DFT results

[HSE06@PBE] nitratine (sodium nitrate) (#167), (0001) plane strained biaxially by -1.2%: computed bandgap = 5.18 eV
[PBE] Hf2ZrTiN4 (#10): ΔHf = -1.73 eV/atom
[PET-OMat-S (machine-learned potential)] Bi2TiAlO6 (#123): lowest zone-center optical phonon frequency (negative if imaginary) = -128.7 cm-1
[LAK] Ta2Nb4C3 (#164), uniaxial strain ∥ [1-100]: -1.5% (remark: doubtful): density of electronic states g(E) within roughly 0.2 eV on either side of the Fermi level = 0.241 states/eV per atom